First-principles data

* Mo$_{51}$Y$_{20}$Zr$_{17}$Al$_{12}$ metallic glass: r2SCAN (remark: a learned potential made the glass; this method failed its lab check) total thermal conductivity κ$_{tot}$ at 600 K 9.73 W m-1 K-1
* Ni$_{42}$W$_{35}$B$_{15}$P$_8$ metallic glass: r2SCAN (remark: a learned potential made the glass; this method failed its lab check) total thermal conductivity κ$_{tot}$ at 600 K 9.24 W m-1 K-1
* Zr$_{56}$P$_{25}$Ir$_{14}$Si$_5$ metallic glass: r2SCAN (remark: a learned potential made the glass; this method failed its lab check) total thermal conductivity κ$_{tot}$ at 600 K 7.06 W m-1 K-1
* W$_{50}$Zr$_{50}$ metallic glass: r2SCAN (remark: a learned potential made the glass; this method failed its lab check) total thermal conductivity κ$_{tot}$ at 100 K 2.06 W m-1 K-1, total thermal conductivity κ$_{tot}$ at 150 K 2.93 W m-1 K-1, total thermal conductivity κ$_{tot}$ at 200 K 3.78 W m-1 K-1, total thermal conductivity κ$_{tot}$ at 250 K 4.62 W m-1 K-1, total thermal conductivity κ$_{tot}$ at 400 K 7.15 W m-1 K-1, total thermal conductivity κ$_{tot}$ at 500 K 8.86 W m-1 K-1
* Ir$_{39}$Ti$_{33}$Zr$_{28}$ metallic glass: r2SCAN (remark: a learned potential made the glass; this method failed its lab check) total thermal conductivity κ$_{tot}$ at 100 K 1.65 W m-1 K-1, total thermal conductivity κ$_{tot}$ at 150 K 2.34 W m-1 K-1, total thermal conductivity κ$_{tot}$ at 200 K 2.99 W m-1 K-1, total thermal conductivity κ$_{tot}$ at 250 K 3.64 W m-1 K-1, total thermal conductivity κ$_{tot}$ at 400 K 5.61 W m-1 K-1, total thermal conductivity κ$_{tot}$ at 500 K 6.93 W m-1 K-1
* Ir$_{40}$W$_{60}$ metallic glass: r2SCAN (remark: a learned potential made the glass; this method failed its lab check) total thermal conductivity κ$_{tot}$ at 100 K 2.05 W m-1 K-1, total thermal conductivity κ$_{tot}$ at 150 K 2.90 W m-1 K-1, total thermal conductivity κ$_{tot}$ at 200 K 3.72 W m-1 K-1, total thermal conductivity κ$_{tot}$ at 250 K 4.54 W m-1 K-1, total thermal conductivity κ$_{tot}$ at 400 K 7.02 W m-1 K-1, total thermal conductivity κ$_{tot}$ at 500 K 8.71 W m-1 K-1
* Zr$_{67}$B$_{22}$Nb$_{11}$ metallic glass: r2SCAN (remark: a learned potential made the glass; this method failed its lab check) total thermal conductivity κ$_{tot}$ at 600 K 9.66 W m-1 K-1
* W$_{76}$Si$_{24}$ metallic glass: r2SCAN (remark: a learned potential made the glass; this method failed its lab check) total thermal conductivity κ$_{tot}$ at 600 K 9.54 W m-1 K-1
* Ni$_{63}$Ti$_{21}$P$_{16}$ metallic glass: r2SCAN (remark: a learned potential made the glass; this method failed its lab check) total thermal conductivity κ$_{tot}$ at 100 K 1.88 W m-1 K-1, total thermal conductivity κ$_{tot}$ at 150 K 2.67 W m-1 K-1, total thermal conductivity κ$_{tot}$ at 200 K 3.39 W m-1 K-1, total thermal conductivity κ$_{tot}$ at 250 K 4.07 W m-1 K-1, total thermal conductivity κ$_{tot}$ at 400 K 6.05 W m-1 K-1, total thermal conductivity κ$_{tot}$ at 500 K 7.37 W m-1 K-1